H2S adsorption complex on an amorphous SiO2 surface carrying Si-CH3 groups (4.1 groups/nm²), coverage 0.69 per nm², intact; RPBE-D3//r2SCAN+rVV10 (remark: not checked against measurements; one small patch, and a learned potential made the glass); adsorption energy (negative if bound) -0.40 eV
C2H6(ads) on Mo(321); optB88-vdW//rev-vdW-DF2 (remark: the same calculation in rev-vdW-DF2 missed its lab check); adsorption energy E_ads (negative = bound) -0.40 eV; ΔE_form (ref. CH4(g) and H2(g)) 0.31 eV
iPrOH adsorbed on Ru(0001), with a quarter layer of O in hcp hollows (2×2), coverage 0.99 per nm², intact; rev-vdW-DF2 (remark: not checked against measurements); adsorption energy (negative if bound) -1.12 eV
CuCl adsorbed on the Al-terminated (001) face of θ-CuAl2 after chlorine preadsorption to 5.5 atoms per nm², 1.46 nm² cell; r2SCAN+rVV10//rev-vdW-DF2 (remark: the same calculation in rev-vdW-DF2 missed its lab check on clean surfaces; the layer rearranges into a higher form than its reference, and a lower one may exist); adsorption energy E_ads (negative = bound) -2.82 eV